Calculated properties

crystal; space group; system; functional; result
iron monoaluminide (FeAl); P21/m, monoclinic; -; r2SCAN meta-GGA; net magnetic moment μ 0.00 μB/atom
Pd8Zr33N30; R32, rhombohedral; -; r2SCAN meta-GGA; net magnetic moment μ 0.00 μB/atom
Ta6AlBi; P4/mmm, tetragonal; -; r2SCAN meta-GGA; "crystal density 14.02 g/cm^3; energy above the lowest-energy combination of other phases 60 meV per atom; cohesive energy 6.76 eV per atom; density of states at the Fermi energy 0.64 per eV per atom"
Na2LuBiTe4; P2/m, monoclinic; -; r2SCAN+rVV10; E_form -1.06 eV per atom
CaGeN2; I-42d; -; DFT (PBEsol); K0 120 GPa
CsK2Mg3F9; Cmcm, orthorhombic; -; r2SCAN+rVV10; K0 66 GPa
Ba2Ag2CdTe2SeF2; Imm2, orthorhombic; -; r2SCAN meta-GGA; net magnetic moment μ 0.00 μB/atom
cubic SrNbO3(100) surface; -; -; r2SCAN meta-GGA; electron work function 2.50 eV
SrCa2Ni3Ir3; C2/m, monoclinic; -; r2SCAN meta-GGA; "modulus of rigidity 55 GPa; E 146 GPa"
VRhGa2; Pmmn, orthorhombic; -; r2SCAN meta-GGA; E_form -0.46 eV per atom
CuGaSiTe4; I-4, tetragonal; -; HSE06 hybrid DFT; E_form -0.28 eV per atom
LaMo6Se6S2(11-20) surface; R-3, rhombohedral; -; RPBE; non-dissociative CO2 adsorption energy with the RPBE functional -0.17 eV
RbSc2Hf4TiN8; R-3m, rhombohedral; -; r2SCAN meta-GGA; "modulus of rigidity 126 GPa; E 312 GPa"
Ba3BeO3(O2); P21/m, monoclinic; -; r2SCAN meta-GGA; net magnetic moment μ 0.00 μB/atom
NdCo3Si2(30-31) surface; P6/mmm, hexagonal; spin polarization neglected; r2SCAN meta-GGA; electron work function 3.87 eV
B20 FeGe; P213; (210) surface; r2SCAN meta-GGA; surface formation energy 1.22 J/m²